At the HSE06 level, Rh_{Mg} in periclase (MgO) (most stable configuration of each charge state) (remark: not checked against measurements) shows an acceptor ionization energy (0/-) of 4.44 eV, a dε(0/-1)/dP, referenced to the VBM of 33 meV/GPa and a rate of change with pressure of E_C − E_T for the (0/-1) level of 31 meV/GPa.
At the HSE06 level, N on O's site next to a vacancy of O in alpha-Al2O3 in R-3c (net spin 1 μB at charge +2 and 0 μB at charge +1, in a metastable form at charge +2) shows an E(2+/+) - E_VBM of 1.68 eV and an E_CBM - E(2+/+) of 6.43 eV.
According to HSE06, Al on Zr's site next to Y on Hf's site in HfZrO4 in Pc (an ordered alloy, in its lowest form at each charge) (remark: its two charges lie on unlike sites or axes; not checked against measurements) has an E(0/2-) - E_VBM of 1.49 eV, a dε(0/-2)/dP, referenced to the VBM of -4 meV/GPa and a rate of change with pressure of E_C − E_T for the (0/-2) level of 15 meV/GPa.
According to r2SCAN with HSE06 band edges, Oᵢ in gallium aluminum arsenide Ga₇AlAs₈ in F-43m (ordered alloy) (remark: a lower state may be missing; spin-orbit coupling matters here, and is left out; a charge may not be stable) has an E(0/2-) - E_VBM of 1.27 eV and an E_CBM - E(0/2-) of 0.21 eV.
At the G0W0 from r2SCAN + r2SCAN+rVV10 relaxation energies level, Re_{Al} in Al₄Sb₃As in P-43m (ordered alloy) (remark: spin-orbit coupling matters here, and is left out; less sure for a partly filled d or f shell; not converged with the cell's size; not checked against measurements) shows an E(+/0) - E_VBM of 0.53 eV.
At the r2SCAN with HSE06 band edges level, H_{N} in Si₂CN₄ in Aea2 (8b site, CN = 1 (C), d_avg = 1.21 Å) (remark: an unsure finite-size correction; the carriers may be the host's own; a charge may not be stable; the host's gap may be too narrow) shows an E(2-/3-) - E_VBM of 5.40 eV and an E_CBM - E(2-/3-) of 0.37 eV.
At the DD-RSH-CAM level, Sc_{Be} in wurtzite BeO (remark: less sure for a partly filled d or f shell; an unsure finite-size correction; the host's gap may be too wide; this method missed its lab check) shows an E(3-/5-) - E_VBM of 10.86 eV and an E_CBM - E(3-/5-) of 0.80 eV.
According to DD-r2SCAN, Au on Zr's site in monoclinic ZrO2 in P21/c (net spin 1 μB at charge 0 and 0 μB at charge -1) (remark: one charge is never the lowest (negative U)) has an acceptor ionization energy (0/-) of 1.53 eV and an E_CBM - E(0/-) of 4.48 eV.
At the r2SCAN with HSE06 band edges + a polaron self-interaction correction level, Cu on Zn's site in zinc-blende ZnS in F-43m (remark: less sure for a partly filled d or f shell; the host's gap may be too narrow; this method missed its lab check) shows an acceptor ionization energy (0/-) of 1.52 eV and an E_CBM - E(0/-) of 1.86 eV. As measured, ZnS (zinc blende, F-43m) has a defect level above the valence band of 1.2 eV (for Cu, acceptor).
According to DD-r2SCAN, the Y_{Hf}–Cuᵢ center in m-HfO₂ (most stable configuration of each charge state) (remark: not checked against measurements) has an E(2+/+) - E_VBM of 1.19 eV, a dε(+2/+1)/dP, referenced to the VBM of 0 meV/GPa and a rate of change with pressure of E_C − E_T for the (+2/+1) level of 8 meV/GPa.
At the DD-r2SCAN level, Fe on Ga's site next to interstitial Li in beta-Ga2O3 in C2/m (in its lowest form at each charge) (remark: the pair may not be bound; not checked against measurements) shows an E(2+/+) - E_VBM of 0.63 eV, a dε(+2/+1)/dP, referenced to the VBM of 14 meV/GPa and a rate of change with pressure of E_C − E_T for the (+2/+1) level of 31 meV/GPa.
According to DD-r2SCAN, the Sb_{Si}–Nᵢ center in diamond cubic Si (most stable configuration of each charge state) has an E(2+/+) - E_VBM of 0.08 eV, a dε(+2/+1)/dP, referenced to the VBM of -9 meV/GPa and a rate of change with pressure of E_C − E_T for the (+2/+1) level of -8 meV/GPa.
According to HSE06, Sc on Sb's site in orthorhombic Sb2Se3 in Pnma (on the 4c site with 5 Se neighbours at a mean 2.84 Å) (remark: less sure for a partly filled d or f shell; a charge may not be stable) has an E(2+/0) - E_VBM of 0.28 eV and an E_CBM - E(2+/0) of 1.17 eV.
At the HSE06 level, Rh_{Sc} in cubic Sc₂O₃ in Ia-3 (lattice site of multiplicity 8 and Wyckoff letter a, bonded to 6 O, bond lengths averaging 2.12 Å) (remark: less sure for a partly filled d or f shell; a charge may not be stable; the carriers may be the host's own; the host's gap may be too narrow) shows an E(4+/2+) - E_VBM of 0.05 eV and an E_CBM - E(4+/2+) of 5.67 eV.
At the HSE06 level, In adsorbed on free-standing single-layer GaS (remark: such values missed their lab check) shows an E(+/0) - E_VBM of 2.56 eV, a donor ionization energy (+/0) of 0.68 eV, an absolute (+1/0) transition level (vacuum level = 0) of -4.21 eV, an acceptor ionization energy (0/-) of 2.71 eV, an E_CBM - E(0/-) of 0.53 eV and an absolute (0/-1) transition level (vacuum level = 0) of -4.07 eV.
At the DD-RSH-CAM level, Ag_{Mg} in magnesium zinc selenide MgZnSe₂ in P-4m2 (ordered alloy) (remark: less sure for a partly filled d or f shell; a lower state may be missing; this method missed its lab check) shows an E(+/0) - E_VBM of 0.47 eV, a donor ionization energy (+/0) of 3.28 eV, an acceptor ionization energy (0/-) of 1.02 eV and an E_CBM - E(0/-) of 2.73 eV.
According to DD-RSH-CAM, Ga_{Si} in ZrSiO₄ in I4₁/amd (remark: the carriers may be the host's own; a charge may not be stable; this method missed its lab check) has an E(+/0) - E_VBM of 1.51 eV and a donor ionization energy (+/0) of 6.49 eV.
At the r2SCAN level, the Al_{C}–Ge_{C} center in C in Fd-3m (most stable configuration of each charge state) (remark: the pair may not be bound) shows an acceptor ionization energy (0/-) of 2.64 eV, a dε(0/-1)/dP, referenced to the VBM of 10 meV/GPa and a rate of change with pressure of E_C − E_T for the (0/-1) level of -5 meV/GPa.
According to r2SCAN with HSE06 band edges, Pt_{Nb} in rhombohedral LiNbO₃ in R3c (remark: spin-orbit coupling matters here, and is left out; less sure for a partly filled d or f shell; a charge may not be stable; the host's gap is unsure) has an E(-/2-) - E_VBM of 3.99 eV, an E_CBM - E(-/2-) of 1.04 eV, an E(2-/3-) - E_VBM of 4.12 eV and an E_CBM - E(2-/3-) of 0.91 eV.
According to r2SCAN, the Y_{Al}–Nᵢ center in 2H-AlN (most stable configuration of each charge state) (remark: not checked against measurements) has an E(+/0) - E_VBM of 1.27 eV, a dε(+1/0)/dP, referenced to the VBM of -5 meV/GPa and a rate of change with pressure of E_C − E_T for the (+1/0) level of 47 meV/GPa.
According to r2SCAN, Co_{Sn} in cassiterite (SnO₂) (most stable configuration of each charge state) (remark: the spin is unsure; one charge would lose its carrier to a band; not checked against measurements) has an E(+/0) - E_VBM of -0.06 eV, a dε(+1/0)/dP, referenced to the VBM of 0 meV/GPa and a rate of change with pressure of E_C − E_T for the (+1/0) level of 53 meV/GPa.
At the r2SCAN level, the Mg_{Si}–Si_{C} center in 4H-SiC in P6₃mc (quasi-cubic (k) C and Si sites, total magnetic moment 2 μ_B for q = +2 and 1 μ_B for q = +1, metastable configuration for q = +1) (remark: one charge is never the lowest (negative U); it has rearranged away from the named sites; this method missed its lab check) shows an E(2+/+) - E_VBM of 1.65 eV and an E_CBM - E(2+/+) of 0.96 eV.
According to DD-RSH-CAM, Pt_{Y} in yttrium aluminum nitride YAl₃N₄ in Cm (ordered alloy) (remark: spin-orbit coupling matters here, and is left out; less sure for a partly filled d or f shell) has an E(-/2-) - E_VBM of 3.36 eV and an E_CBM - E(-/2-) of 0.90 eV.
At the DD-r2SCAN level, Se_{Zn} in cubic ZnSe (total magnetic moment 1 μB for q = +1 and 0 μB for q = 0) shows an E(+/0) - E_VBM of 0.69 eV and a donor ionization energy (+/0) of 2.12 eV.
At the HISS level, La_{Ca} in fluorite CaF₂ (total magnetic moment 0 μB for q = +1 and 1 μB for q = 0) (remark: this method missed its lab check) shows an E(+/0) - E_VBM of 9.55 eV and a donor ionization energy (+/0) of 1.05 eV.
According to r2SCAN, Zr on Y's site next to Zr on Y's site in cubic Y2O3 in Ia-3 (in its lowest form at each charge) (remark: its two charges lie on unlike sites or axes; not checked against measurements) has an acceptor ionization energy (0/-) of 4.62 eV, a dε(0/-1)/dP, referenced to the VBM of 24 meV/GPa and a rate of change with pressure of E_C − E_T for the (0/-1) level of 3 meV/GPa.
According to HSE06 on r2SCAN geometries, an extra Rh atom in amorphous silicon oxycarbide with 9% C and no H (mean over cells' lowest sites) (remark: not checked against measurements; the glass is a bond-switching model) has an E(2+/+) - E_VBM of 0.86 eV, an E(+/0) - E_VBM of 2.71 eV and an acceptor ionization energy (0/-) of 3.61 eV.
At the DD-RSH-CAM level, Niᵢ in tungsten oxide WO₃ in P2₁/c (remark: a lower state may be missing; less sure for a partly filled d or f shell; a charge may not be stable; this method missed its lab check) shows an E(4+/3+) - E_VBM of 0.87 eV, an E_CBM - E(4+/3+) of 2.99 eV, an E(3+/2+) - E_VBM of 1.04 eV and an E_CBM - E(3+/2+) of 2.82 eV.
According to r2SCAN+rVV10 with HSE06 band edges, Er_{Mo} in 2H-MoSe₂ (remark: a charge may not be stable; this method missed its lab check; 4f levels left out) has an E(2-/3-) - E_VBM of 1.26 eV and an E_CBM - E(2-/3-) of 0.13 eV.
At the HSE06 level, Ge_S defect in a free-standing 1T-HfS₂ monolayer (remark: such values missed their lab check) shows an E(2+/0) - E_VBM of 1.56 eV, an E_CBM - E(2+/0) of 0.62 eV and an absolute (+2/0) transition level (vacuum level = 0) of -5.50 eV.
At the DD-RSH-CAM level, interstitial Ar in alpha-AlF3 in R-3c (remark: a lower state may be missing; the carriers may be the host's own; a charge may not be stable; the host's gap may be too wide; this method missed its lab check) shows an E(+/0) - E_VBM of 3.76 eV and a donor ionization energy (+/0) of 11.77 eV.
At the HSE06 on r2SCAN geometries level, an excess Ir atom in non-crystalline Hf₂Si₂O₅N₂ (average of the lowest-energy sites of the cells) (remark: not checked against measurements; a learned potential made the glass) shows an E(3+/+) - E_VBM of 1.35 eV, an E(+/0) - E_VBM of 2.29 eV and an acceptor ionization energy (0/-) of 2.52 eV.